First-principles data

Crystal, Symmetry, Functional, Cell volume per atom [Å³/atom]
silver nickel chloride (AgNiCl4), P-1, r2SCAN+rVV10, 21.4
Ba(OH)2·H2O, Pmc2_1, r2SCAN, 10.6
dysprosium iridium boride (DyIr4B4), P4_2/n, PBE, 12.9
Co3Si4O12, C2, r2SCAN+U, 10.9
rubidium nickel fluoride (RbNiF4), Pmma, r2SCAN+U, 14.3
Zr-Fe-Ga compound ZrFe6Ga6, Immm, r2SCAN, 13.9
ScCrO2(OH)2, Cc, r2SCAN, 8.6
rubidium nickel platinum oxide (Rb3Ni3PtO8), C2/m, r2SCAN+U, 13.6
NaY2InS4, P2/m, HSEsol, 23.8
EuZr(BO3)2, P63/m, r2SCAN, 12.2
Mn2FeTaO6, R3, r2SCAN, 11.1
NH3Br, R3m, r2SCAN+D4, 12.6